Simulation summary

formula & space group & system & theory & result \\
\hline
Cu3Se2 & P-421m & +0.75% biaxial strain in the (001) plane & PET-OMat-S (machine-learned potential) & energy relative to the unstrained cell 0.570 meV/atom; mean in-plane stress, positive in tension 0.682 GPa \\
delafossite silver aluminium oxide & R-3m & [0001] axis strained uniaxially by -1.2% & PET-OMat-S (machine-learned potential) & energy relative to the unstrained cell 2.142 meV/atom; uniaxial stress, positive in tension -5.116 GPa \\
ordered Si$_{0.125}$Ge$_{0.875}$ & Pmm2 & +2% isotropic strain within the (100) plane & CHGNet 0.3.0 (machine-learned potential) & energy relative to the unstrained cell 2.193 meV/atom; mean in-plane stress, positive in tension 0.804 GPa \\
Cd6SSe5 & P3m1 & +2.25% shear strain between [0001] and [11-20] & PBE+D4 & energy relative to the unstrained cell 0.521 meV/atom; shear stress 0.259 GPa \\